DFT results

| crystal | symmetry | system | experiment | theory | result |
|---|---|---|---|---|---|
| Ta2O5 | Pmmn | +2.25% biaxial strain in the (001) plane | - | PET-OMat-S (machine-learned potential) | lowest optical phonon at the zone centre (negative if imaginary) -83.28 cm⁻¹ |
| MnGeP3 | Pnma | - | - | PBE | largest spin moment on one atom 2.100 μB |
| silver niobate (AgNbO3) | R3c | - | - | SevenNet-l3i5 (machine-learned potential) | energy of formation -1.76 eV/atom |
| Cs3TaNb2O9 (cesium tantalum niobium oxide) | P4mm | - | - | PBEsol | calculated smallest direct gap 2.562 eV |
| Mg2MnVO6 | P4/mmm | - | - | PBE | energy of formation -1.98 eV/atom |
| NaCl-type strontium sulfide | - | at 3 GPa | SrS (NaCl structure, Fm-3m) at ambient pressure: smallest direct gap 4.83 eV (2 K, at X) | r2SCAN | calculated smallest direct gap 3.278 eV |
| full-Heusler MnNi2Ge | - | at 10 GPa | - | PBE | volume 11.6 Å³/atom |
| Sc2InBN4 | P2/m | - | - | PBE | mean electron mass 0.35 m_e |